C4HfMoSi2 in P3m1, ε_biax = +2% in the (0001) plane, all other strains zero; DFT-r2SCAN; theoretical band gap 0.0 eV
Pt3Rh in I4/mmm; DFT-r2SCAN; density of states within about 0.2 eV of the Fermi level 1.798 states/eV per atom; mean Fermi velocity 3.582 10⁵ m/s; Drude plasma energy (mean over directions) 7.642 eV; Drude plasma energy (in the basal plane) 7.900 eV; Drude plasma energy (along c) 7.098 eV; resistivity times mean free path, ρλ (mean over directions) 3.813 10⁻¹⁶ Ω m²
CuS2Sn in Pmna; DFT (LDA); density of states within about 0.2 eV of the Fermi level 0.482 states/eV per atom
LaGaSe2 in P21; DFT-PBEsol; volume 24 Å³ per atom
MoF2Cl2 in P2/c, at 4.5 GPa; rVV10 (remark: without LO-TO splitting); highest zone-center phonon frequency 531 cm⁻¹
O12PbSn7 in P1; DFT (LDA) (remark: doubtful: it includes the strain energy of another functional's geometry); energy of mixing from Pb2O3 and Sn2O3 in the P21/c structure 55.44 meV/atom
AlBi2O6Ru in R-3; DFT-PBEsol; net magnetic moment 0.1 μB per atom
Mo2RuTi2 in I4/mmm; SCAN; density of states within about 0.2 eV of the Fermi level 0.471 states/eV per atom
Mo2TaTi in C2/m; DFT-PBEsol; Poisson's ratio (Hill average) 0.358; longitudinal speed of sound in a polycrystal 5.272 km/s; transverse speed of sound in a polycrystal 2.477 km/s; elastic Debye temperature 330.1 K
ScZnAlO4 in R3m; DFT-PBEsol; elastic constant C33 304.6 GPa; elastic constant C44 63.37 GPa; Poisson's ratio (Hill average) 0.331; longitudinal speed of sound in a polycrystal 7.961 km/s; transverse speed of sound in a polycrystal 4.002 km/s; elastic Debye temperature 604.6 K
Cd4ZnS4Se in R3m; PET-MAD-S 1.6 (machine-learned potential); shear modulus (Hill average) 17.10 GPa; Young's modulus (Hill average) 46.84 GPa; elastic constant C11 87.62 GPa; elastic constant C12 46.94 GPa; elastic constant C13 43.13 GPa; elastic constant C33 98.12 GPa
CaAgGa2Ge in I4mm; DFT-r2SCAN; volume 20 Å³ per atom